Calculated properties

Calculations on a (210)-oriented surface of cubic cesium strontium chloride with r2SCAN+rVV10 (remark: perhaps lowered by a distortion) yield a γ_surf of 0.3 J m⁻².
With DFT (r2SCAN), we obtain for HfNiSi (space group Pnma) a heat of formation of -0.9 eV per atom.